- Hf2MnSi2 [C2/m, monoclinic]: r²SCAN density 9.64 g/cm³, energy above competing phases 42 meV/atom, cohesive energy 5.79 eV/atom, states at Fermi level 0.53 per eV per atom
- Hf6TcFe5 [Immm], (011) surface, no spin: r²SCAN work function 3.58 eV
- double perovskite Sr2YSbO6: r²SCAN shear modulus 78 GPa, Young's modulus 198 GPa
- monoclinic CuMnO2, gap: own, wavelength: 589, thickness: 500: r2SCAN+U+rVV10 calculated height of the onset of absorption above the band gap 0.26 eV, calculated Kane energy of the transition across the least direct gap 0.26 eV, refractive index at 589 nm 2.87, birefringence at 589 nm 1.110